DFT results

Within r2SCAN + a Boltzmann size-effect model, L10 PdCd (single-crystalline, (100) top surface, I ∥ [010], specularity parameter p = 0 at all surfaces) (remark: not checked against measurements; its bulk resistivity comes from a calculation that missed its lab check) is found to have a 295 K resistivity of a square nanowire, 5 nm × 5 nm cross-section of 45.9 μΩ-cm, a 295 K resistivity of a square nanowire, 10 nm × 10 nm cross-section of 25.4 μΩ-cm and a 295 K resistivity of a square nanowire, 20 nm × 20 nm cross-section of 14.8 μΩ-cm.
A Ga atom (bonded to 4 O; 2.38 Å from the defect) at interstitial H (charge +1; as a hydroxyl; nearest metals Ga at 2.4 Å, Ga at 2.5 Å, Zn at 2.7 Å, Ga at 3.0 Å and Ga at 3.1 Å) in InGaZnO4 with an amorphous structure was studied in r2SCAN (remark: such values missed their lab check; a learned potential made the glass; the sign means little, as η is near 1), where its ⁷¹Ga quadrupolar coupling constant C_Q equals 16.3 MHz and its EFG asymmetry parameter η equals 0.98.
The selenium–vacancy pair in diamond cubic Si (charge 0, spin 1, about C3v symmetry, nucleus: Si with 4 Si at 2.36 Å, 3.96 Å from the atom with the most spin, mean of 3 alike) was studied in PBEsol on HSE06 geometries (remark: the ground state is unsure), where its Voronoi spin population of the atom equals 0.027 electrons.
Within r2SCAN+rVV10, H2O adsorbed on a full inhibitor layer of ethanol (bound by EtOH → C2H5O* + ½ H2; 6.7 per nm²) on pristine W(110) (1.48 nm² supercell) (remark: includes a rearrangement of the surface) is found to have a d_min(O_molecule–W_surface) of 2.15 Å, a d_min(H_molecule–O_surface) of 1.40 Å, a maximum relative elongation of the molecule's O–H bonds on adsorption of 10 % and a net Bader charge on the adsorbed molecule of 0.00 e.
The reaction OctSH → C8H17S* + H* (by C-H scission; OctSH = 1-octanethiol) on pristine Mo(110) (1.54 nm² supercell) was studied in RPBE//r2SCAN+rVV10 (remark: not checked against measurements), where its E(adsorbed products) − E(separated reactants) equals -0.32 eV.
LiPd in P-6m2 was studied in HSE06 (remark: not checked against measurements), where its product of bulk resistivity and electron mean free path for current along a, with constant mean free path equals 9.49 ×10⁻¹⁶ Ω m², its ρλ along the c axis at constant λ equals 32.6 ×10⁻¹⁶ Ω m² and its product of bulk resistivity and electron mean free path, averaged over current directions, with constant mean free path equals 12.4 ×10⁻¹⁶ Ω m².
Within LAK on r2SCAN geometries, SiGe:Ga (F-43m, [Ga] = 1.5×10²¹ cm⁻³, 6.25% of the Si sublattice) (ordered alloy, neutral dopants in a periodic supercell, undoped r2SCAN lattice parameters, without SOC) (remark: not checked against measurements) is found to have a M_rms·V_cell for dopant scattering of holes (q = 0.80 Å⁻¹, states 0.36 eV from Ev) of 100 eV Å³.
Within HSE06 on r2SCAN+rVV10 geometries, a 7-layer stack of MoS2 in AbA BcB CaC AbA BcB CaC AbA stacking (sites lettered from the bottom, anions in capitals) (remark: not checked against measurements) is found to have a site-averaged electrostatic potential difference φ_2 − φ_1 (layers indexed bottom to top) of -43.0 mV, a site-averaged electrostatic potential difference φ_3 − φ_2 (layers indexed bottom to top) of -51.4 mV, a site-averaged electrostatic potential difference φ_4 − φ_3 (layers indexed bottom to top) of -52.0 mV, a site-averaged electrostatic potential difference φ_5 − φ_4 (layers indexed bottom to top) of -52.2 mV, a site-averaged electrostatic potential difference φ_6 − φ_5 (layers indexed bottom to top) of -52.1 mV and a site-averaged electrostatic potential difference φ_7 − φ_6 (layers indexed bottom to top) of -56.8 mV.
Within r2SCAN, tetragonal P42/nmc Hf0.5Zr0.5O2 with Sb substituting 6.25% of the cation sites and charge-compensating vacancies on 1.56% of the O sites (fully relaxed Hf15Zr15Sb2O63 supercell, one special quasi-random structure) (remark: not checked against measurements; the tetragonal cell is distorted, and is tetragonal only on average) is found to have a short lattice constant of the pseudocubic cell of 5.097 Å, a bpc (apc ≤ bpc ≤ cpc) of 5.108 Å and a max(apc, bpc, cpc) of 5.234 Å.
Pentakis(dimethylamido)tantalum adsorbed on a full inhibitor layer of bis(dimethylamino)dimethylsilane (bound by SiMe2(NMe2)2 + H* → SiC4H12N* + C2H7N; 2.1 per nm²), less one molecule per cell, on a-SiO2 (4.1 OH/nm²) (in-plane cell area 1.45 nm², pressure of the gas 10 Pa) was studied in transition-state theory on HSE06-D3(BJ)//r2SCAN+rVV10 (remark: not checked against measurements; one patch of a glass that a learned potential made; the reference layer relaxed to a lower form; the slab has a lower form; with estimated vibrations), where its log10 of the equilibrium site occupancy (fraction of sites) by the intact molecule at 250 °C, neglecting reactions equals -7.4.
Within HSE06, the O-site F dopant in amorphous InGaZnO (In/Ga/Zn = 1/3/2) (oxygen position formerly bound to gallium (1.89 Å) and zinc (1.99, 1.99, 2.00 Å), electron chemical potential at the CBM, atomic references ½F2 and ½O2) (remark: a learned potential made the glass; not checked against measurements; one site in one model) is found to have a formation energy at charge +1 of -0.51 eV.
Within rev-vdW-DF2//r2SCAN+rVV10, the reaction Hf(MeCp)2Me2 → Hf(MeCp)2Me* + Me* (Hf(MeCp)2Me2 = dimethylbis(methylcyclopentadienyl)hafnium) on a-Al2O3 (7.2 OH/nm²) (2.22 nm² supercell) (remark: not checked against measurements; one patch of a glass that a learned potential made; the slab has a lower form) is found to have an energy of the adsorbed products relative to the separated reactants, with surface annealing of -0.23 eV.
substitutional Te on the Se site in freestanding 2H-WSe2 monolayer was studied in rev-vdW-DF2 (remark: a lower bound, as the guest's own compounds aren't counted; not checked against measurements), where its neutral defect formation energy under W-rich conditions, with μ_Te referenced to solid Te equals 0.09 eV and its neutral defect formation energy under Se-rich conditions, with μ_Te referenced to solid Te equals 0.83 eV.
the gas-phase reaction InH2(NHMe) → InH3 + HN=CH2 was studied in transition-state theory on ωB97M-V//PBE0-D3(BJ) (remark: not checked against measurements), where its log10 of the high-pressure-limit rate constant in s⁻¹ at 200 °C equals -3.2, its log10 of the high-pressure-limit rate constant in s⁻¹ at 300 °C equals -0.4 and its log10 of the high-pressure-limit rate constant in s⁻¹ at 400 °C equals 1.6.
Within B2GP-PLYP-D3(BJ)//ωB97X-D3(BJ), the gas-phase dissociative ionization e⁻ + Mo(PhEt)(CO)3 → Mo(CO)3⁺ + PhEt + 2 e⁻ (PhEt: ethylbenzene) (remark: not checked against measurements) is found to have an Eth (thermochemical, 0 K) of 11.28 eV.
Within optB88-vdW//r2SCAN+rVV10, the reaction HfCl4 → HfCl3* + Cl* at a full inhibitor layer of pyridine (bound by pyridine → C5H4N* + ½ H2; 4.5 per nm²), less one molecule per cell, on clean TiN (100) facet (1.78 nm² supercell) (remark: not checked against measurements; other bonds change too) is found to have an E(adsorbed products) − E(separated reactants) of -0.74 eV.
polar orthorhombic (Pca21) ZrO2 with Gd on 6.25% of the cation sites and compensating vacancies on 1.56% of the O sites (fully relaxed Zr30Gd2O63 supercell, one special quasi-random structure) was studied in HSE06 (remark: not checked against measurements), where its ε∞ (mean) equals 4.61.
An O atom (neighbours Ga at 1.88 Å (which has 4 O), Ga at 1.94 Å (4 O), In at 2.16 Å (5 O), Zn at 2.29 Å (4 O); 2.33 Å from the defect) at an O vacancy (charge +2; the missing O was bonded to 2 Ga and 1 Zn; nearest metals Zn at 2.2 Å, Ga at 2.3 Å, Ga at 2.3 Å, Ga at 3.0 Å and Ga at 3.2 Å) in a-InGaZnO (In:Ga:Zn = 1:2:1) (broadened by 1 eV, energy scale aligned to the experimental peak of ZnO) was studied in r2SCAN with a full core hole (remark: such values missed their lab check; a learned potential made the glass), where its oxygen K-edge photoabsorption onset (defined by σ reaching 0.25 Mb) equals 532.73 eV, its O K-edge XAS centroid (528–548 eV) equals 538.29 eV, its 1st peak energy in O K-XANES (of 2 peaks) equals 535.0 eV and its O K-edge absorption peak energy (2nd of 2 peaks) equals 537.4 eV.
A Br atom (bonded to Hf, and to Ru of the surface; one of 2 alike) of intact adsorbed HfBr4 on bare Ru(0001) surface (areal coverage of 0.99 per square nanometer) was studied in r2SCAN+rVV10, where its bond distance R(Br–Hf) equals 2.61 Å, its r(Br_ads–Ru_surf) equals 2.68 Å and its height h above the top non-H atom of the adsorbate-free slab equals 2.7 Å.
the gas-phase dissociative ionization e⁻ + SeHMe → SeH + CH3⁺ + 2 e⁻ was studied in B2GP-PLYP-D3(BJ)//ωB97X-D3(BJ) (remark: not checked against measurements), where its Eth (thermochemical, 0 K) equals 12.34 eV.
an interstitial Ir solute atom in hydrogenated amorphous silicon carbonitride SiCN:H (39% H) (in charge state +2, EF = (E_VBM + E_CBM)/2, averaged over the most favourable site per cell) was studied in r2SCAN+rVV10 on r2SCAN geometries (remark: not checked against measurements; the glass is a bond-switching model; the glass settled further in some cells), where its dissolution energy relative to bulk Ir equals 4.78 eV and its incorporation energy relative to an isolated Ir atom equals -2.79 eV.
Within r2SCAN+rVV10, (Mg, Sn)-codoped w-GaN with Mg on 8.33% and Sn on 8.33% of cation sites (fully relaxed Ga40Mg4Sn4N48 supercell, one special quasi-random structure) (remark: this method missed its lab check) is found to have an ion-clamped dielectric constant perpendicular to c of 5.55 and an ion-clamped dielectric constant parallel to c of 5.75.
A Zn atom (bonded to 5 O; 2.45 Å from the defect) at interstitial H (charge -1; as a hydroxyl; nearest metals Zn at 2.3 Å, Zn at 2.5 Å, Zn at 2.6 Å, In at 2.9 Å and Zn at 2.9 Å) in a-InGaZnO (In:Ga:Zn = 1:1:2) was studied in HSE06 on r2SCAN geometries (remark: such values missed their lab check; a learned potential made the glass; it may ionize in a larger cell; metals trap two of the electrons, and in HSE06 such forms are almost never as stable as charge +1; includes a lasting rearrangement of the glass), where its QCC C_Q for Zn-67 equals -12.0 MHz.
Within harmonic transition-state theory on r2SCAN+rVV10//rev-vdW-DF2, the TiI4 + SiH3 → TiI3 + SiH3I reaction with all species adsorbed on Si-terminated TiSi2(111) in the C54 structure (remark: the same calculation in rev-vdW-DF2 missed its lab check on barriers; a pose with a barely broken bond is lower) is found to have a log10 of the backward rate constant in site⁻¹ s⁻¹ at 300 °C and unit coverages of 6.9.